Computed values

At the r²SCAN level, Ba2SrZnS4 [Cmmm, orthorhombic] shows an E_f of -1.8 eV/atom.
According to r²SCAN, Al6AsSb5 [Pmm2, orthorhombic] has a wavenumber of the lowest-lying optical phonon at the Brillouin zone centre (negative if imaginary) of 52.16 cm⁻¹, an isotropic average of the lattice thermal conductivity tensor at 300 K of 38.80 W/m·K and an isotopically pure lattice thermal conductivity κ_pure at 300 K, averaged over x, y and z of 40.06 W/m·K.
According to r²SCAN, Y3Li2Ag [P4/mmm, tetragonal] has a ρ0λ along c of 21.51 10⁻¹⁶ Ω m².
According to PET-OMat-S (machine-learned potential), TaGeSb [P4/nmm, tetragonal] has an E_f of -0.2 eV/atom.
According to r²SCAN, SrLa2Ga3 [P4/mmm, tetragonal] has a mean atomic volume of 28 A^3/atom.
According to PBEsol, BaAg2O2 [I4_1/amd, tetragonal] has a largest normal-mode wavenumber at the simulation cell's Brillouin-zone center of 526.4 cm⁻¹.
According to LDA, KRbI2BrCl [P1, triclinic] has an electron effective mass m* of 0.64 mₑ.
According to r²SCAN, LaScGa2 [P4/mmm, tetragonal] (+1% uniaxial strain along [001]) has an electronic density of states near the Fermi level (within about 0.2 eV) of 0.557 states/eV per atom, an average electron speed at the Fermi level of 4.111 10⁵ m/s, a strain-induced change in total energy of 0.510 meV/atom and a uniaxial stress σ (positive in tension) of 0.872 GPa.
At the r²SCAN level, Pt2CoAl3 [P4/mmm, tetragonal] (+1.5% uniaxial strain along [110], other dimensions held) shows an electronic density of states near the Fermi level (within about 0.2 eV) of 0.518 states/eV per atom, a strain-induced change in total energy of 2.796 meV/atom and a uniaxial stress σ (positive in tension) of 4.362 GPa.
According to PET-OMat-S (machine-learned potential), Ta3CrRu4 [Im-3m, cubic] (remark: without LO-TO splitting) has a maximum zone-center phonon frequency (no LO-TO splitting) of 228 cm⁻¹.
At the PBEsol level, HfCoGe2Si2 [R3m, rhombohedral] (remark: without LO-TO splitting) shows a maximum zone-center phonon frequency (no LO-TO splitting) of 427 cm⁻¹.
According to r2SCAN+D3(BJ), NbPtS3Se [P3m1, trigonal] (remark: without LO-TO splitting) has a maximum zone-center phonon frequency (no LO-TO splitting) of 382 cm⁻¹.